Calculated properties

Compound & Case & Theory & Remark & Initial-state In 1s binding energy relative to the average for indium in the defect-free film [eV] & ΔEB(In 1s, initial state) with respect to the same site in the defect-free cell [eV] \\
\hline
InGaZnO4 in a low-density amorphous state at 5.53 g/cm³ & In atom (bonded to 4 O and 1 H; to 5 O without the defect; 2.32 Å from the defect) at an O vacancy holding two H (charge +2; as one H on metal and a hydroxyl; the missing O was bonded to 4 In; nearest metals In at 2.3 Å, In at 2.3 Å, In at 2.3 Å, In at 2.6 Å and Ga at 3.6 Å) & r2SCAN meta-GGA & not checked against measurements; a learned potential made the glass; without the cell's charged background, about 0.2 eV higher per unit of positive charge; with the core hole its sign may differ & 0.52 & 0.72 \\